DFT results

formula & symmetry & system & functional & remark & result \\
\hline
monoclinic ScHf$_{5}$N$_{6}$ & C2/m & nitrogen-site phosphorus (site 1 of 2), substitution level 1/18 & r2SCAN & doubtful & substitution energy 3.5 eV \\
monoclinic Er$_{2}$Zr$_{2}$O$_{7}$ & C2/m & - & PBEsol & - & mean separation ⟨d⟩ between erbium and its 6 closest neighbors 2.263 angstrom \\